Simulation summary

- N₂(a) → 2 N(a) step on a Ni₂Al₃(101̄1) slab with Al termination: rev-vdW-DF2 (remark: not checked against measurements) reaction energy E_rxn, non-interacting separate adsorbates -2.98 eV
- surface reaction SiF₂I_ads → SiFI_ads + F_ads on Ti₅Si₃(0001), Si/Ti termination: rev-vdW-DF2 (remark: not checked against measurements; the program warned about an electronic state) reaction energy E_rxn, non-interacting separate adsorbates -1.11 eV
- the reaction H2* → 2 H* on Al/Co-terminated CoAl(110) precovered with 14.3 Al per nm², 0.91 nm² cell: RPBE//rev-vdW-DF2 (remark: not checked against measurements; an adsorbed state may be short-lived) reaction energy E_rxn, non-interacting separate adsorbates -1.00 eV
- scission of surface-bound CH₃C(C)O into surface-bound CH₃CO and a carbon adatom on Pt(111): rev-vdW-DF2 (remark: not checked against measurements) reaction energy E_rxn, non-interacting separate adsorbates 0.01 eV
- the reaction BH3* + Cl* → BH2* + HCl* on W(110): RPBE//rev-vdW-DF2 (remark: not checked against measurements) reaction energy E_rxn, non-interacting separate adsorbates 1.92 eV
- NH₃* → NH₂* + H* on Ir(211) already carrying 14.6 × 10¹⁴ F adatoms/cm², 1.09 nm² cell: optB88-vdW//rev-vdW-DF2 (remark: not checked against measurements; the layer rearranges into a lower form than its reference; the layer rearranges into a higher form than its reference, and a lower one may exist; the layer has a lower arrangement that the search missed) reaction energy E_rxn, non-interacting separate adsorbates 1.88 eV
- loss of one O atom from adsorbed N₂O to the Mo(110) surface, leaving N₂* and O*, at an oxygen precoverage of 10.7 atoms per nm², 1.12 nm² cell: rev-vdW-DF2 (remark: not checked against measurements; the layer rearranges into a higher form than its reference, and a lower one may exist; an adsorbed state may be short-lived; it may split as it lands; the layer has a lower arrangement that the search missed) reaction energy E_rxn, non-interacting separate adsorbates -3.02 eV
- SiH₂Cl₂(ads) → SiH₂Cl(ads) + Cl(ads) over Cl-precovered (6.9 per nm²) Ni/Si-terminated NiSi(111), 1.16 nm² cell: rev-vdW-DF2 (remark: not checked against measurements; the layer rearranges into a higher form than its reference, and a lower one may exist) reaction energy E_rxn, non-interacting separate adsorbates 0.09 eV